Simulation summary

InB3P4 in #160, at 10 GPa by DFT (r2SCAN) → average DOS within approximately ±0.2 eV of the Fermi level 0.144 states/eV per atom
GePb5C2 in #25 by hybrid DFT (HSE06) → cell volume per atom 26.0 Å3/atom
CoRh2Pt in #119 by DFT-PBEsol → cell volume per atom 13.2 Å3/atom
Mg5Cu3 in #65 by DFT (r2SCAN) (remark: doubtful: the k-mesh, or the interpolation on it, may be too coarse) → length of lattice vector a 6.600 Å, unit-cell edge length b 9.068 Å, c-axis lattice parameter 4.462 Å
HfIn3N4 in #221 by PET-OMAD-S (machine-learned potential) → cell volume per atom 12.5 Å3/atom
Na2CdHfSe2Te2 in #42 by hybrid DFT (HSE06) (remark: without LO-TO splitting) → highest Γ-point phonon frequency 227 cm⁻¹
ordered ZrPdAgIn0.5Al0.5 in #115 by DFT (r2SCAN) → cell volume per atom 17.8 Å3/atom
Na2InAlSeS3 in P1 by DFT-PBEsol → average electron effective mass 0.28 mₑ